crystal; symmetry; case; method; mean nearest-neighbour (NN) spacing [Å]; average of the 3 shortest interatomic distances from the In site [Å]
Zn2In2S5; P-3m1; in the unit cell of Zn2Ga2S5; PBE+D3(BJ); 2.470; 2.459